Computed values

compound & system & method & remark & initial-state O 1s binding-energy shift (relative to its element's mean in the defect-free film) [eV] & initial-state O 1s binding-energy shift (relative to the same atom without the defect) [eV] \\
\hline
amorphous multicomponent oxide with In, Ga and Zn cations in a mole ratio of 10:1:1 & O atom (bonded to 3 In; 3.95 Å from the defect) at interstitial H (charge -1; as a hydroxyl; nearest metals Zn at 2.3 Å, Ga at 2.4 Å, In at 2.6 Å, In at 2.6 Å and In at 2.9 Å) & r2SCAN meta-GGA & not checked against measurements; a learned potential made the glass; it may ionize in a larger cell; metals trap two of the electrons, and in HSE06 such forms are almost never as stable as charge +1; includes a lasting rearrangement of the glass; without the cell's charged background, about 0.2 eV higher per unit of positive charge; with the core hole its sign may differ & -0.07 & -0.08 \\
amorphous InGaZnO$_{4}$ with a low mass density of 5.24 g cm⁻³ & O atom (bonded to 1 In and 2 Ga; 3.64 Å from the defect) at interstitial H (charge -1; as a hydroxyl; nearest metals In at 2.4 Å, In at 2.5 Å, Zn at 2.6 Å, Zn at 2.8 Å and Ga at 3.1 Å) & r2SCAN meta-GGA & not checked against measurements; a learned potential made the glass; metals trap two of the electrons, and in HSE06 such forms are almost never as stable as charge +1; includes a lasting rearrangement of the glass; without the cell's charged background, about 0.2 eV higher per unit of positive charge; with the core hole its sign may differ & -0.22 & -0.69 \\
amorphous multicomponent oxide with In, Ga and Zn cations in a mole ratio of 1:2:1 & O atom (bonded to 1 In, 2 Ga and 1 Zn; to 1 In, 1 Ga and 1 Zn without the defect; 2.39 Å from the defect) at interstitial H (charge -1; as H on metal; nearest metals Ga at 1.7 Å, Zn at 1.7 Å, Ga at 2.5 Å, Zn at 2.7 Å and Ga at 3.0 Å) & r2SCAN meta-GGA & not checked against measurements; a learned potential made the glass; usually not the lowest form at this charge; includes a lasting rearrangement of the glass; without the cell's charged background, about 0.2 eV higher per unit of positive charge; with the core hole its sign may differ & 0.49 & 0.46 \\
amorphous multicomponent oxide with In, Ga and Zn cations in a mole ratio of 2:1:1 & O atom (bonded to 3 In and 1 Zn; 3.90 Å from the defect) at interstitial H (charge -1; as a hydroxyl; nearest metals In at 2.4 Å, In at 2.6 Å, Zn at 2.6 Å, In at 2.6 Å and In at 3.3 Å) & r2SCAN meta-GGA & not checked against measurements; a learned potential made the glass; it may ionize in a larger cell; metals trap two of the electrons, and in HSE06 such forms are almost never as stable as charge +1; without the cell's charged background, about 0.2 eV higher per unit of positive charge; with the core hole its sign may differ & -0.63 & -0.20 \\
a-InZnO (In:Zn = 1:3) & O atom (bonded to 2 In and 2 Zn; 3.13 Å from the defect) at interstitial H (charge -1; as H on metal; nearest metals Zn at 1.8 Å, Zn at 1.9 Å, In at 2.1 Å, Zn at 2.9 Å and Zn at 3.0 Å) & r2SCAN meta-GGA & not checked against measurements; a learned potential made the glass; usually not the lowest form at this charge; without the cell's charged background, about 0.2 eV higher per unit of positive charge; with the core hole its sign may differ & 0.11 & -0.04 \\
amorphous multicomponent oxide with In, Ga and Zn cations in a mole ratio of 4:1:1 & O atom (bonded to 2 In and 1 Ga; 3.09 Å from the defect) at an O vacancy holding two H (charge +2; as one H on metal and a hydroxyl; the missing O was bonded to 2 In, 1 Ga and 1 Zn; nearest metals In at 1.6 Å, Ga at 2.4 Å, In at 2.5 Å, Zn at 2.8 Å and In at 3.7 Å) & r2SCAN meta-GGA & not checked against measurements; a learned potential made the glass; without the cell's charged background, about 0.2 eV higher per unit of positive charge; with the core hole its sign may differ & -0.40 & -0.22 \\
amorphous multicomponent oxide with In, Ga and Zn cations in a mole ratio of 3:1:1 & O atom (bonded to 2 In and 1 Ga; 2.29 Å from the defect) at an O vacancy holding two H (charge +2; as one H on metal and a hydroxyl; the missing O was bonded to 2 In and 2 Zn; nearest metals In at 2.0 Å, Zn at 2.2 Å, In at 2.4 Å, Zn at 2.7 Å and Zn at 3.1 Å) & r2SCAN meta-GGA & not checked against measurements; a learned potential made the glass; without the cell's charged background, about 0.2 eV higher per unit of positive charge; with the core hole its sign may differ & 0.04 & 0.07 \\
amorphous multicomponent oxide with In, Ga and Zn cations in a mole ratio of 1:3:2 & O atom (bonded to 2 Ga and 1 Zn; 3.54 Å from the defect) at interstitial H (charge +1; as a hydroxyl; nearest metals Ga at 2.5 Å, Zn at 2.6 Å, Zn at 2.6 Å, Zn at 2.7 Å and Zn at 2.7 Å) & r2SCAN meta-GGA & not checked against measurements; a learned potential made the glass; without the cell's charged background, about 0.2 eV higher per unit of positive charge; with the core hole its sign may differ & -0.12 & 0.13 \\